According to HSE, Sb adsorbed on free-standing single-layer 2H-WSe2 (remark: such sites, shapes and spins missed their lab check) has a height of antimony above the surface atomic plane of the 2D layer (charge state 0) of 3.58 Å, a net atomic charge of Sb from Bader analysis, charge state 0 of 0.03 e, a spin magnetic moment per supercell, charge state -1 of 0.0 μ_B, a nearest-neighbor distance of the Sb atom (to Se) in the -1 charge state of 2.47 Å, a height of antimony above the surface atomic plane of the 2D layer (charge state -1) of 2.46 Å and a net atomic charge of Sb from Bader analysis, charge state -1 of -0.18 e.
According to RPBE//r2SCAN+rVV10, the reaction NH3(g) → N(surface) + 3/2 H2(g) on clean Mo(110) surface after uptake of 7.2 N atoms/nm² (0.84 nm² cell) (remark: r2SCAN+rVV10 missed its lab check) has a ΔEr averaged over coverage from 0 to this value of -0.51 eV.
At the binary-encounter-Bethe (BEB) theory on Hartree-Fock orbitals with an ωB97M-V threshold level, gaseous Zn(OtBu) (name: (tert-butoxo)zinc) (remark: not checked against measurements) shows a ⟨σ_ion v⟩ for Maxwellian electrons at kT_e = 2 eV of 4.1e-16 m³/s, a ⟨σ_ion v⟩ for Maxwellian electrons at kT_e = 3 eV of 2.9e-15 m³/s, a ⟨σ_ion v⟩ for Maxwellian electrons at kT_e = 5 eV of 1.9e-14 m³/s and a ⟨σ_ion v⟩ for Maxwellian electrons at kT_e = 10 eV of 9.8e-14 m³/s.
According to DD-r2SCAN, a Mn-for-Si substitution in sinoite (disilicon dinitride oxide) (in its lowest form at each charge) (remark: not checked against measurements) has a defect relaxation volume for q = 0 of 3.9 Å³.